DFT results

otherwise H-covered Si(110), band of the antisymmetric deformation of CH3 bonded to Si (2 modes per cell) at the reacting site after the step SiH3CH3(g) → SiH2CH3* + H* (at two bonded surface atoms (bare Si and bare Si)), 1.3 nm² cell
functional: r²SCAN+rVV10
remark: not checked against measurements; this method's intensities are noisy on Si and Ge, and weak ones by twofold or more; the product may have lower forms
IR band intensity per simulation cell (electric field along the surface normal): 2.5 km/mol

β-Si3N4(0001) with NH2 and NH coverages of 6.0 and 6.0 nm⁻², band of the torsion of CH3 bonded to N (the lower in wavenumber of 2 such; one mode per cell) at the reacting site after the step N-H* + HfCp(NMe2)3 → N-Hf(C5H5)(NMe2)2* + HNMe2, 1.5 nm² cell
functional: DFT-PBEsol
remark: not checked against measurements; the product may have lower forms; less sure, as it couples to atoms that were held; rough, from few k-points
IR band intensity per simulation cell (sum over both field directions parallel to the surface): 4.1 km/mol

hydroxylated (-111)-oriented monoclinic HfO2 surface with 2.3 × 10¹⁴ terminal and 2.3 × 10¹⁴ bridging OH per cm², band of the Hf-O stretch of OH bonded to Hf (one mode per cell) at the reacting site before the step (O)2HfCl2* + H2O → (O)2HfCl(OH)* + HCl (earlier: HfCl4 binds at O-H and loses Cl as HCl, then the grafted group loses Cl as HCl to another O-H), 1.3 nm² cell
functional: rev-vdW-DF2
remark: not checked against measurements
IR band intensity per simulation cell (electric field along the surface normal): 25 km/mol

α-quartz SiO2(10-10) with 7.6 vicinal silanols per nm², band of the O-H stretch of weakly hydrogen-bonded OH bonded to Si (5 modes per cell), 1.3 nm² cell
functional: r²SCAN+rVV10
remark: not checked against measurements
IR band intensity per simulation cell (electric field along the surface normal): 45 km/mol

hydroxyl-terminated α-Al2O3(0001) (15.3 μ-OH/nm²), band of the Al-O stretch of OH bonded to two Al and Hf (mixed with the motion of the slab's own bonds; bend of OH bonded to two Al; the lower in wavenumber of 2 such; one mode per cell) at the reacting site after the step O-H* + O-HfCl3* → (O)2HfCl2* + HCl (earlier: HfCl4 binds at O-H and loses Cl as HCl), 1.4 nm² cell
functional: DFT-PBEsol
remark: not checked against measurements; the product may have lower forms; less sure, as it couples to atoms that were held; rough, from few k-points
IR band intensity per simulation cell (sum over both field directions parallel to the surface): 20 km/mol

Si0.5Ge0.5(100)-(2×1) with the single dangling bond of every dimer atom passivated by H, band of the bend of SiH bonded to two Ge and Si (2 modes per cell) at the reacting site after the step Si-H* + Hf(NMe2)4 → Si-Hf(NMe2)3* + HNMe2, 1.2 nm² cell
functional: DFT-PBEsol
remark: not checked against measurements; one random arrangement of the alloy; the product may have lower forms
IR band intensity per simulation cell (electric field along the surface normal): 0.0 km/mol

AlN(10-10) with 1 ML NH2 atop surface Al and 1 ML H atop surface N (one per site), band of the Al-N stretch of NH2 bonded to Al (mixed with the motion of the slab's own bonds; one mode per cell) at the reacting site after the step N-H* + HfCl4 → N-HfCl3* + HCl, 0.9 nm² cell
functional: DFT-PBEsol
remark: not checked against measurements; the product may have lower forms
IR band intensity per simulation cell (electric field along the surface normal): 19 km/mol

dimerized Ge(100)-(2×1) slab with one Ge–OH and one Ge–H bond per dimer (all Ge–OH on the same side of the row), band of the Hf-N stretch of N bonded to two C and Hf (mixed with the rock of CH3 bonded to N; skeletal bend at N bonded to two C and Hf; the 2nd highest in wavenumber of 3 such; one mode per cell) at the reacting site after the step O-H* + Hf(NEtMe)4 → O-Hf(NEtMe)3* + HNEtMe, 1.3 nm² cell
functional: DFT-PBEsol
remark: not checked against measurements; the product may have lower forms; rough, from few k-points
IR band intensity per simulation cell (sum over both field directions parallel to the surface): 41 km/mol